DFT results

With Stillinger-Weber (force field), we obtain for Zn₂SSe [P-4m2] (+2.4% (001) biaxial strain, out-of-plane dimension fixed) a strain energy of 12.54 meV atom⁻¹ and a mean in-plane stress (negative in compression) of 3.761 GPa. Calculations on SnSi5 [I-4m2] (+3.6% uniaxial strain along [110]) with GFN1-xTB (tight binding) yield a strain energy of 7.177 meV atom⁻¹ and a σ (uniaxial, tension positive) of 2.827 GPa. With LAK, we obtain for potassium tantalate (KTaO₃) [Pm-3m] (-2.4% strain applied along the [001] axis) a strain energy of 11.22 meV atom⁻¹ and a σ (uniaxial, tension positive) of -11.38 GPa. Calculations on ZnSiPSb [Cc] (under biaxial strain of -0.75% in the (001) plane) with CHGNet 0.3.0 (machine-learned potential) yield a strain energy of 0.256 meV atom⁻¹ and a mean in-plane stress (negative in compression) of -0.230 GPa. Calculations on tantalum arsenide (TaAs) [I4₁md] (+1% strain applied along the [001] axis) with r²SCAN+SOC yield a strain energy of 1.003 meV atom⁻¹ and a σ (uniaxial, tension positive) of 1.875 GPa. With PET-MAD-S 1.6 (machine-learned potential), we obtain for Sn2Si3C4Ge [P3m1] (+1% uniaxial strain along [11-20], other dimensions held) a strain energy of 1.138 meV atom⁻¹ and a σ (uniaxial, tension positive) of 2.490 GPa. With PET-OMat-S+D3(BJ) (machine-learned potential), we obtain for TaLiNa₂S₄ [P-42m] (+2% strain applied along the [100] axis) a strain energy of 1.158 meV atom⁻¹ and a σ (uniaxial, tension positive) of 0.528 GPa. Calculations on γ-germanium nitride [Fd-3m] (+2% strain along [001], no Poisson relaxation) with PET-OMAD-S (machine-learned potential) yield a strain energy of 4.386 meV atom⁻¹ and a σ (uniaxial, tension positive) of 6.971 GPa. With r²SCAN+SOC, we obtain for CdCa₄SrSe₆ [C2/m] (-3.6% (010) biaxial strain, out-of-plane dimension fixed) a strain energy of 29.78 meV atom⁻¹ and a mean in-plane stress (negative in compression) of -5.454 GPa. Calculations on InB₄NAs₄ [R3m] (under biaxial strain of -2.4% in the (10-10) plane) with PBEsol yield a strain energy of 17.21 meV atom⁻¹ and a mean in-plane stress (negative in compression) of -8.508 GPa. With MACE-MPA-0 (machine-learned potential), we obtain for α-bismuth ferrite (-0.5% strain applied along the [0001] axis) a strain energy of 0.111 meV atom⁻¹ and a σ (uniaxial, tension positive) of -0.573 GPa. With LAK, we obtain for AlGa₂N₃ [I-4m2] (-1.6% strain applied along the [110] axis) a strain energy of 2.061 meV atom⁻¹ and a σ (uniaxial, tension positive) of -3.037 GPa.